| formula | space group | system | functional | remark | result |
|---|---|---|---|---|---|
| reduced-density amorphous InGaZnO4 (ρ = 5.53 g cm⁻³) | - | Ga atom (bonded to 4 O; 3.36 Å from the defect) at interstitial H (charge -1; as H on metal; nearest metals Zn at 1.7 Å, In at 1.9 Å, Ga at 3.1 Å, Ga at 3.4 Å and Zn at 3.4 Å) | HSE06 on r2SCAN geometries | such values missed their lab check; a learned potential made the glass; usually not the lowest form at this charge; the sign means little, as η is near 1 | quadrupole coupling C_Q of ⁷¹Ga -18.4 MHz |
| atomic Cl adsorbed on bare β-Ga2O3(010) | - | coverage 0.73 per nm² | r2SCAN+rVV10 | the gap nearly closes, so it's sensitive to the cell and method; the surface is metastable, as it has a lower form | net Bader charge on the adsorbate -0.57 e; vacuum level shift on adsorption 0.20 eV; magnitude of the adsorbate's Hirshfeld spin moment 0.00 μB |
| the N-terminated rock-salt TaN(111) / Al-terminated θ-CuAl2(110) junction | - | listed from the bottom up, matched at 7:3 surface cells, strained by up to 1.6%, each crystal's close-packed rows turned from the last one's by 17° | PBEsol | the same calculation in r2SCAN missed its lab check; an idealized interface | work of adhesion (between the lower TaN and the upper CuAl2) 1.11 J/m² |
| the transition state of the gas-phase oxidative addition WCp2 + CH3OH → WH(CH3O)Cp2 | - | triplet path | ωB97X-D3(BJ) | - | O-H distance (breaking bond) 1.59 Å; O-H Mayer bond order (breaking bond) 0.21; W-O distance (forming bond) 2.73 Å; W-O Mayer bond order (forming bond) 0.30; W-H distance (forming bond) 1.74 Å; W-H Mayer bond order (forming bond) 0.67 |
| quartz (O2Si) | P3221 | O-site C neighboring Cu in an interstitial position (C_{O}–Cu_{i}), charge +1, spin 1, about C1 symmetry, nucleus: O with 2 Si at 1.64 to 1.68 Å and 1 Cu at 2.05 Å, 2.6 Å from the atom with the most spin | PBEsol on HSE06 geometries | the ground state is unsure | isotropic ¹⁷O hyperfine coupling a -21.8 MHz; axial ¹⁷O hyperfine coupling b (A∥ = a + 2b) -6.83 MHz; net spin on the atom (in its Voronoi cell) 0.085 electrons |
| the gas-phase reaction Sn(OEt)2 → SnH(OEt) + MeCHO | - | - | PBE0-D3(BJ) | not checked against measurements | reaction enthalpy at 298 K 153.9 kJ/mol; reaction entropy at 298 K and 1 bar 173 J/(mol K) |
| dissociation step *CHCHC → *CHC + *CH on the (10-15) facet of Ru | - | - | r2SCAN+rVV10//rev-vdW-DF2 | not checked against measurements | reaction energy (each species adsorbed separately) -0.46 eV |
| thermal ALD of WSi2 on Si-terminated tetragonal WSi2(112) from WF6, then Si2H6 | - | doses: 10 Pa for 2 s then 100 Pa for 10 s, with 5 s purges | a mean-field microkinetic model on optB88-vdW//rev-vdW-DF2 (worse than guessing on published processes) | this model missed its lab check; some by-products' volatility is assumed; saturation is unsure, as dense layers rebuild the surface; self-limited growth | net Si growth per cycle (300 °C) 27 atoms/nm²; net W growth per cycle (300 °C) 13 atoms/nm² |
| amorphous Ga-Zn oxide (Ga:Zn = 1:5) | - | Ga atom (bonded to 4 O; 3.02 Å from the defect) at interstitial H (charge +1; as a hydroxyl; nearest metals Zn at 2.3 Å, Zn at 2.4 Å, Zn at 2.5 Å, Zn at 2.7 Å and Zn at 3.0 Å) | LAK on r2SCAN geometries | such values missed their lab check; a learned potential made the glass | quadrupole coupling C_Q of ⁷¹Ga -20.4 MHz |
| amorphous In-Ga oxide (In:Ga = 1:1) | - | Ga atom (bonded to 4 O; 3.38 Å from the defect) at interstitial H (charge +1; as a hydroxyl; nearest metals In at 2.7 Å, In at 2.7 Å, Ga at 2.8 Å, In at 2.8 Å and In at 2.9 Å) | LAK on r2SCAN geometries | such values missed their lab check; a learned potential made the glass; includes a lasting rearrangement of the glass | quadrupole coupling C_Q of ⁷¹Ga 26.2 MHz |
| otherwise H-covered Si(001)-2×1 with rebonded SB steps | - | reaction GeH3C4H9(g) → GeH2C4H9* + H* (dissociative adsorption) at two neighbouring rebonded atoms at a step's foot (bare Si and bare Si), 4.73 nm² cell | r2SCAN+rVV10 | not checked against measurements | adsorption energy before reaction (negative if bound) -0.60 eV; reaction energy (from the separated reactants to the product) -2.82 eV |
| gaseous CoCl2(OH2)⁺ | - | quintet, cation of: aquadichlorocobalt | r2SCAN-D4//ωB97X-D3(BJ) | the triplet is spin-contaminated, so the true gap may differ much | electronic energy of the triplet relative to the quintet 1.03 eV |
| the gas-phase dissociation CH2ClI → CH2Cl + I | - | - | PBE0-D3(BJ)//ωB97X-D3(BJ) | not checked against measurements | bond dissociation energy at 0 K 2.06 eV |
| wet-chemical step in which aqueous OH⁻ breaks the Si-F bond on post-halogen-etch silicon (modeled as the cluster Si(SiH3)3-F) | - | 1 further explicit water, etchant at 1 mol/L, associative path | ωB97M-V/SMD//B3LYP-D4 | this method missed its lab check; rough, as its top isn't a saddle; with so few waters the separated reactants lie too high, so the etchant seems too reactive | gas-phase electronic part of the Gibbs energy barrier at 25 °C -82.5 kJ/mol; continuum solvation part of the Gibbs energy barrier at 25 °C 61.5 kJ/mol; zero-point part of the Gibbs energy barrier at 25 °C 6.5 kJ/mol; thermal enthalpy part of the Gibbs energy barrier at 25 °C 0.4 kJ/mol; entropic (-TΔS) part of the Gibbs energy barrier at 25 °C 42.5 kJ/mol |
| aqueous-phase reaction between HF and Si(OH)(OSiH3)3 forming SiF(OSiH3)3 and H2O | - | undissociated molecules at 1 mol/L in pure water, no explicit solvent | r2SCAN-D4/SMD//B3LYP-D4 | checked against only a few measurements; the continuum hydrates HF too weakly | Gibbs energy of reaction at 25 °C -34.5 kJ/mol |
| reaction Ni(Cp)* → Ni* + (Cp)* on Ni(111) | - | - | rev-vdW-DF2 | this method puts whole depositions too far uphill | reaction energy (each species adsorbed separately) 0.13 eV |
| isolated slab with 6 metal-atom layers built from bulk P21/c ZrO2 in the (100) orientation | - | with 1 × (3 O replaced by 2 N) on each face per 28 Å² cell | one-shot HSE06 on r2SCAN+rVV10 orbitals and geometries | not checked against measurements; the k-mesh can miss a band edge | ionisation energy (mean of both faces) 6.21 eV; electron affinity (mean of both faces) 2.29 eV; computed band gap (counting any surface states) 3.92 eV |
| pristine monoclinic HfO2(001) | - | surface O atom (bonded to 4 Hf; 2.9 Å below the adsorbate-free surface's top heavy atom) beside intact adsorbed acetylacetone (enol), coverage 0.95 per nm² | r2SCAN+rVV10 | the surface is metastable, as it has a lower form; at best metastable, as a reacted form is lower; a bond of the surface opens | shortest bond length O-Hf 2.08 Å; longest bond length O-Hf 2.69 Å |
| gaseous SiH | - | name: silylidyne radical | ωB97M-V//ωB97X-D3(BJ) | not checked against measurements | vertical ionization energy 7.72 eV; vertical electron affinity 1.11 eV; anion vertical detachment energy 1.12 eV |
| gas-phase ion-pair formation e⁻ + InMe(NH2)2 → InMe(NH2)⁺ + NH2⁻ + e⁻ | - | - | CCSD(T)//ωB97X-D3(BJ) | not checked against measurements | thermochemical threshold energy at 0 K 8.72 eV |
| aqueous cleavage of the Si-O bond of Si(CH3)(OH)2-OSiH3 (a cluster model of a low-k organosilicate) by HF with acetic acid | - | 3 further explicit waters, etchant at 1 mol/L, its parts already together, associative path | r2SCAN-D4/SMD//B3LYP-D4 | this method missed its lab check; in ωB97M-V/SMD it lies below a neighboring minimum, so is no barrier from that side | Gibbs energy of the second transition state relative to the separated reactants (H transfer, 25 °C) 39.3 kJ/mol |
| reaction BH3* + F* → BH2* + HF* on the Ir(211) surface | - | - | r2SCAN+rVV10//rev-vdW-DF2 | not checked against measurements | reaction energy (each species adsorbed separately) 0.13 eV |
| L12 Al3Sc | Pm-3m | (111) top surface, current along [10-1], single crystal with fully diffuse surfaces | r2SCAN + a Boltzmann size-effect model | not checked against measurements; its bulk resistivity comes from a calculation that missed its lab check | square-wire resistivity at 295 K (5 nm wide) 27.2 μΩ cm; square-wire resistivity at 295 K (10 nm wide) 17.0 μΩ cm; square-wire resistivity at 295 K (20 nm wide) 11.7 μΩ cm |
| zinc blende Ge0.5Si0.5 | - | Fe in an interstitial position (Fe_{i}), ordered model, neutral, 2 unpaired electrons | r2SCAN | - | distance from Fe to Si (the 4 nearest Si) 2.41 Å; stretching force constant between Fe and Si (the 4 nearest Si) 2.6 eV/Å²; distance from Fe to Ge (the 6 nearest Ge) 2.81 Å; stretching force constant between Fe and Ge (the 6 nearest Ge) 1.1 eV/Å² |